Calculated properties

rucklidgeite (PbBi2Te4), nanosheet, 2 ML
functional: DFT (PBE)
ionization energy: 4.27 eV

NbWSSe3 [No. 25], neutral W_{S}, 24-atom supercell
functional: DFT (PBE)
remark: doubtful: the cells may differ in a second way, such as a distortion that only some of them made, so their differences needn't come from the stated change
near-Fermi-level density of states (DOS, window half-width ≈ 0.4 eV): 0.371 states/eV per atom

(010)-oriented Al2InGa3Sb6 surface [No. 8], 13.1 Å thick
functional: DFT-LDA
electron affinity (EA): 4.24 eV

(100)-oriented CrMnB8 surface [No. 12], 10.8 Å thick
functional: DFT (PBEsol)
remark: doubtful: it includes the strain energy of another functional's geometry
surface formation energy: 4.13 J/m^2

(11-20)-oriented Nb2CN surface [No. 166], 9.5 Å thick
functional: DFT (PBEsol)
remark: doubtful: it includes the strain energy of another functional's geometry
surface formation energy: 2.85 J/m^2

ScGaN2 [No. 156], neutral N_{i}, pure-element reservoirs, 36-atom supercell
functional: DFT (PBEsol)
ΔEf: 2.32 eV

CdZnCl4 [No. 12], nanosheet, 1 ML
functional: PBE+D3(BJ)
theoretical min. direct gap: 4.117 eV

SiAl2 [No. 139], Zn_{Al}, 1-in-18 replacement
functional: DFT (PBEsol)
remark: doubtful: it includes the strain energy of another functional's geometry
ΔE_sub: 0.20 eV

(110)-oriented TiRuO4 surface [No. 109], 4.6 Å thick
functional: PW91
ionization energy: 6.35 eV

(010)-oriented CdAl2SnSb4 surface [No. 8], 9.0 Å thick
functional: DFT (PBEsol)
theoretical min. direct gap: 0.569 eV

Ga3AlB2P6 [No. 8], neutral Ga_{B}, 36-atom supercell
functional: DFT (PBE)
mean outward relaxation of the nearest neighbours around the defect: 0.275 Å
largest displacement magnitude among host-lattice atoms: 0.295 Å

Sr2Au2PBi [No. 38]
functional: DFT (PBEsol)
lattice constant a: 8.507 Å
b: 4.597 Å
c lattice constant: 7.982 Å
crystal density: 8.608 g/cm³
nearest-neighbor distance averaged over all atoms: 2.865 Å
average bond length from P to its 3 closest atoms: 2.658 Å

Nb3C2 [No. 127]
functional: PET-OMAD-S (machine-learned potential)
Hill shear modulus: 130.4 GPa
VRH-averaged elastic modulus E: 336.1 GPa
elastic tensor component C11: 448.4 GPa
elastic tensor component C12: 205.1 GPa
elastic tensor component C13: 162.5 GPa
elastic tensor component C33: 429.1 GPa

ZnGeO2 [Pm]
functional: DFT (PBEsol)
B0: 31 GPa

Rh2CoNiTi4 [P4/mmm]
functional: PET-OMat-S (machine-learned potential)
enthalpy of formation: -0.54 eV atom⁻¹

NiCuAl2 [No. 123], Ag_{Cu}, x_Ag = 25%
functional: rSCAN
near-Fermi-level density of states (DOS, window half-width ≈ 0.4 eV): 0.225 states/eV per atom

TlGaSeTe [No. 160], nanosheet, 3 ML
functional: PBE+D3(BJ)
nearest-neighbor distance averaged over all atoms: 2.657 Å
thickness between the outermost atoms: 21.91 Å
average interlayer spacing: 8.312 Å

TiWAl6 [C2/m], neutral Al vacancy (next to 8 Al, 3 Ti and 1 W), 24-atom cell, from the pure elements
functional: r2SCAN meta-GGA
ΔEf: 2.35 eV

(110)-oriented TaRuNiAl surface [No. 99], 8.4 Å thick
functional: PET-OMat-S (machine-learned potential)
surface formation energy: 1.89 J/m^2

In3Sb3SeS8 [No. 8]
functional: PBE+D3(BJ)
crystal density: 4.980 g/cm³
nearest-neighbor distance averaged over all atoms: 2.623 Å
lattice constant a: 20.14 Å
b: 3.844 Å
c lattice constant: 10.10 Å
β angle of the conventional unit cell: 117.0 degrees

(100)-oriented IrCo4 surface [No. 12], 10.9 Å thick
functional: DFT (PBE)
near-Fermi-level density of states (DOS, window half-width ≈ 0.2 eV): 1.376 states/eV per atom
near-EF spin polarization: -47.62 %
maximum local spin moment: 1.866 μB

(110)-oriented AlInGaPSb2 surface [No. 20], 5.7 Å thick
functional: DFT-LDA
electron affinity (EA): 3.92 eV

Nb5Te4 [I4/m], (001) surface, 5.4 Å film
functional: DFT (PBEsol)
near-Fermi-level density of states (DOS, window half-width ≈ 0.2 eV): 0.742 states/eV per atom

CaLi2, (10-10) slab, around 11 angstroms thick, outermost calcium swapped out for barium
functional: r2SCAN+SOC
vacuum work function: 2.23 eV

CaSb2, (010) film, about 9 Å thick, with Cd for the outermost Ca
functional: HSE06+D3(BJ)
remark: doubtful: this k-mesh is coarse for a metal
vacuum work function: 4.37 eV

La4PN3 [No. 221]
functional: DFT (PBE)
crystal density: 6.162 g/cm³
nearest-neighbor distance averaged over all atoms: 2.767 Å
lattice constant a: 5.533 Å
average bond length from N to its 6 closest atoms: 2.767 Å
average bond length from P to its 6 closest atoms: 2.767 Å

(110)-oriented PtNi2 surface [No. 139], 5.6 Å thick
functional: DFT (PBEsol)
near-Fermi-level density of states (DOS, window half-width ≈ 0.2 eV): 1.720 states/eV per atom
near-EF spin polarization: -56.38 %
maximum local spin moment: 0.778 μB

LaIrNiAs2 [No. 67], Al_{Ni}, 1-in-6 replacement
functional: DFT (PBE)
near-Fermi-level density of states (DOS, window half-width ≈ 0.4 eV): 0.453 states/eV per atom

MnFePtNi9 [No. 99]
functional: DFT (PBEsol)
magnetization M: 1.03 μB per atom

(001)-oriented BiS2 surface [No. 12], 4.4 Å thick
functional: PBE+D3(BJ)
remark: doubtful: it includes the strain energy of another functional's geometry
surface formation energy: 0.31 J/m^2

TaNb5S4O4 [No. 6]
functional: DFT (PBE)
crystal density: 5.878 g/cm³
nearest-neighbor distance averaged over all atoms: 2.241 Å
lattice constant a: 8.999 Å
b: 3.156 Å
c lattice constant: 9.148 Å
β angle of the conventional unit cell: 114.4 degrees

In3GaSe3S [No. 8], nanosheet, 1 ML
functional: PBE+D3(BJ)
cleavage energy: 0.30 J/m^2